According to DFT-r2SCAN, GdMgIn (112̄1) [P6̄2m] (remark: on the MgIn side of (11−21), O next to Gd, H to Gd and In) has a ΔE‡_diss(H₂O*, r²SCAN) of 0.26 eV and an ETS for H₂O dissociation in r2SCAN of -0.647 eV.
According to DFT-r2SCAN, BaSb₃ (001) [C2/m] (remark: on (001), O next to Ba, H to Ba and Sb) has a ΔE‡_diss(H₂O*, r²SCAN) of 0.96 eV, a ΔE‡_diss from H₂O(g) (r²SCAN) of 0.28 eV, a DFT-r2SCAN energy of side-by-side H₂O dissociation products of 0.22 eV and an ETS for H₂O dissociation in r2SCAN of 0.276 eV.